Al10FeTa (P312) by DFT-LDA → heat of formation -0.16 eV atom⁻¹
MoReS2Se2 (P3m1) by DFT-LDA (remark: doubtful: it includes the strain energy of another functional's geometry) → heat of formation -0.59 eV atom⁻¹
Ni2RuSi6 (P-3m1) by AM05 (remark: doubtful: it includes the strain energy of another functional's geometry) → heat of formation -0.42 eV atom⁻¹
Ba2CaWO6 (I4/m) by DFT (PBE) (remark: doubtful: it includes the strain energy of another functional's geometry) → heat of formation -2.77 eV atom⁻¹
ordered InP0.375As0.625 (Pm) by PBEsol+D3 (remark: doubtful: it includes the strain energy of another functional's geometry) → heat of formation -0.20 eV atom⁻¹
NbTaLiKS6 (R3) by DFT (PBEsol) → heat of formation -0.96 eV atom⁻¹
FeRuTe4 (P2/m) by DFT-LDA → heat of formation -0.32 eV atom⁻¹
Ni2Bi2S3Se3 (R3) by DFT (r2SCAN) (remark: doubtful: it includes the strain energy of another functional's geometry) → heat of formation -0.25 eV atom⁻¹
Pd4In5Ga3 (P-43m) by DFT-LDA (remark: doubtful: it includes the strain energy of another functional's geometry) → heat of formation -0.36 eV atom⁻¹
TaZrN2 (P-6m2) by DFT (PBEsol) → heat of formation -1.60 eV atom⁻¹
ZrMoCSn (Pmm2) by DFT-LDA (remark: doubtful: it includes the strain energy of another functional's geometry) → heat of formation 0.71 eV atom⁻¹
Li2Cr2CS (P4mm) by DFT (PBEsol) → heat of formation -0.28 eV atom⁻¹
Pb3IrLa (I4mm) by DFT (PBE) → heat of formation -0.20 eV atom⁻¹
V2Cu4O7 (C222_1) by PBE+U → heat of formation -1.48 eV atom⁻¹
TiCd2GeO6 (R3) by DFT (PBEsol) (remark: doubtful: it includes the strain energy of another functional's geometry) → heat of formation -1.90 eV atom⁻¹
ordered Hf0.5Ti0.5Ge (Pmma) by DFT (PBEsol) → heat of formation -0.52 eV atom⁻¹
K2AuF4 (C2/m), started as P2/c by DFT (r2SCAN) → heat of formation -2.08 eV atom⁻¹
TaMoSSe3 (P3m1) by r²SCAN+rVV10 (remark: doubtful: it includes the strain energy of another functional's geometry) → heat of formation -0.87 eV atom⁻¹
ordered Ge0.625Si0.375 (P3m1) by PET-OMat-S (machine-learned potential) → heat of formation 0.02 eV atom⁻¹
PbSiCSn (P3m1) by DFT (PBE) → heat of formation 0.63 eV atom⁻¹
Au6CTe (P-6m2) by DFT-LDA → heat of formation 0.96 eV atom⁻¹
Bi2RuAlO6 (P4/mmm) by DFT (PBE) → heat of formation -1.34 eV atom⁻¹
ReEu2TmC7 (Cmcm) by PBE+U → heat of formation 0.61 eV atom⁻¹
Pt7IrSi8 (Pm) by DFT (PBE) → heat of formation -0.69 eV atom⁻¹
LaBiAl2O6 (P4/mmm) by DFT (PBEsol) → heat of formation -2.80 eV atom⁻¹
tin monocarbide (P3m1) by vdW-DF-cx (remark: doubtful: it includes the strain energy of another functional's geometry) → heat of formation 1.20 eV atom⁻¹
InBNP (P3m1) by PBE+D3 → heat of formation 0.36 eV atom⁻¹
NiTiGeSi (Pm) by rSCAN (remark: doubtful: it includes the strain energy of another functional's geometry) → heat of formation -0.36 eV atom⁻¹
Pb2Ni3PtSi2 (Pm) by DFT (PBE) → heat of formation -0.23 eV atom⁻¹
IrRuEuP2 (P3_221) by PBE+U → heat of formation -0.88 eV atom⁻¹
WAsI (P-6m2) by DFT-LDA → heat of formation 0.22 eV atom⁻¹
AuPdMgLi (F-43m) by DFT (PBEsol) → heat of formation -0.50 eV atom⁻¹